Simulation summary

At the r²SCAN+rVV10 level, a 2-atom tin cluster supported on monolayer PtSe₂ in the 1T phase (best structure from the search, no reaction with the substrate) (remark: this method missed its lab check) shows an energy gain per atom on clustering of isolated adatoms (positive if clustering is favorable) of 0.53 eV, a reaction energy for cluster(N) → cluster(N−1) + isolated adatom, all adsorbed of 1.06 eV and a per-atom atomization energy of the supported cluster, to free atoms and the bare surface of 2.16 eV. At the RPBE//r²SCAN+rVV10 level, the reaction BH3(g) + H* → BH2* + H2(g) (exchange with a surface group; the two bonds swap partners) at a surface Si atom on H-covered Si(001)-2×1, with one C atom just under the site (2.36 nm² supercell) (remark: not checked against measurements; a barrierless path may exist; a higher saddle may lie on the way; the saddle covers only a later part of the step; the saddle covers only part of the step; the saddle may be that of another motion) shows a barrier for the back reaction of the adsorbed products of 0.17 eV. According to ωB97M-V/C-PCM//B3LYP-D4, the aqueous cleavage of the Ge-Ge bond of Ge(OGeH3)(GeH3)2-GeH3 (a cluster model of germanium under its native oxide) by OH⁻ (3 further explicit waters, etchant at 1 mol/L, direct path with no adduct) (remark: this method missed its lab check; no saddle was found, so a constrained structure stands in for it) has a Gibbs free energy of the first transition state (Ge-O bond formation and Ge-Ge bond cleavage) relative to the separated reactants at 25 °C of 70.4 kJ/mol. According to a collision-limit estimate on ωB97M(2)//PBE0-D3(BJ), the gas-phase reaction SnH3Ph → SnH3 + Ph (remark: not checked against measurements) has a maximum possible log10 k∞ at 200 °C, k∞ in s⁻¹ of -18.3, a maximum possible log10 k∞ at 300 °C, k∞ in s⁻¹ of -12.0 and a maximum possible log10 k∞ at 400 °C, k∞ in s⁻¹ of -7.5. According to HSE06-D3(BJ)//r²SCAN+rVV10, the reaction Cu(OH)* → Cu vacancy + Cu(OH)(g) at a top Cu atom (originally bonded to 3 Cl) on CuCl(110) (1.60 nm² supercell) (remark: not checked against measurements; the whole slab distorted, so it may not be the real surface) has a ΔE_des of the etch product of 3.10 eV. At the r²SCAN+rVV10 on rev-vdW-DF2 geometries level, an ordered monolayer of the aminosilane C15H36N2Si (O-H* + R-SiMe2(NMe2) → O-SiMe2R* + HNMe2, R = 11-aminoundecyl) on α-SiO₂(0001) (quartz) bearing 9.7 geminal Si-OH groups per nm² (remark: this kind of calculation missed its lab check) shows an optimal packing density among 1.95, 2.44 and 3.25 (lowest energy per molecule) of 1.95 molecules/nm². At the ωB97M-V/SMD//B3LYP-D4 level, intermediate IM2 in the Si-Ge bond-breaking reaction of OH⁻(aq) with the SiGe model cluster Si(OH)₂F-GeH₃ (3 further explicit waters, etchant at 1 mol/L, associative path; at this point: with the bond broken and a new group on the center) shows an intrinsic atomic orbital (IAO) charge on the Si center of 1.99 e and an IAO charge q(Ge) of the leaving atom of -0.36 e. According to HSE06, N on O's site near the interface of amorphous HfO2 on amorphous SiO2 (1.3 Å into the amorphous HfO2 from interface 1, at a site bonded to 3 Hf) (remark: one site in one model; a metastable level; includes a wider rearrangement of the stack; not converged with the cell's size; this method missed its lab check) has a (+2/+1) charge transition level above the a-HfO₂ VBM of 2.51 eV, an Ec − E(+2/+1), amorphous HfO₂ of 3.05 eV, a (+2/+1) charge transition level above the a-SiO₂ VBM of 3.32 eV, an Ec − E(+2/+1), amorphous SiO₂ of 4.15 eV, a (+1/0) charge transition level above the a-HfO₂ VBM of 2.07 eV and an Ec − E(+1/0), amorphous HfO₂ of 3.49 eV. At the dielectric-dependent range-separated hybrid r²SCAN level, In on S's site in free-standing monolayer 1T-HfS2 (remark: such values missed their lab check) shows a transition level ε(2+/+) measured from the VBM of 1.70 eV, a transition level ε(2+/+) measured down from the CBM of 1.36 eV and a (+2/+1) transition level referenced to vacuum of -5.80 eV. According to rev-vdW-DF2, the reaction SiH2I2* → SiH2I* + I* on Si-terminated IrSi(011) (axes b < a < c) precovered with 4.4 PF3 per nm² (supercell area of 1.57 nm²) (remark: this method missed its lab check on clean surfaces' barriers) has an activation energy from the adsorbed reactant of 1.24 eV and an apparent activation energy relative to the gas-phase reactant of 0.88 eV. At the HSE06 level, F_O–Ca_Y in C-type yttrium(III) oxide (charge +1, spin 1/2, on the Y site with 6 O at a mean 2.28 Å, about C1 symmetry, nucleus: F with 3 Y at 2.34 to 2.47 Å and 1 Ca at 2.43 Å, part of the defect, 3.65 Å from the atom with the most spin) (remark: in a test radical the isotropic part was over 25% off the all-electron value) shows a ¹⁹F principal hyperfine coupling constant (smallest in magnitude) of 1.35 MHz, a ¹⁹F principal hyperfine coupling constant (intermediate in magnitude) of -1.91 MHz, a principal fluorine-19 hyperfine coupling of greatest magnitude of -2.03 MHz and a core spin-polarization component of the ¹⁹F isotropic HFCC of 0.12 MHz. According to PBEsol on r²SCAN geometries, Ag on Si's site in NbSi2 [P6222] (rich limits set by the pure elements or spontaneous vacancies, ignoring other compounds) (remark: not checked against measurements) has a solution energy of Ag under Nb-rich conditions, relative to bulk Ag of 1.24 eV and a solution energy of Ag under Si-rich conditions, relative to bulk Ag of 2.23 eV.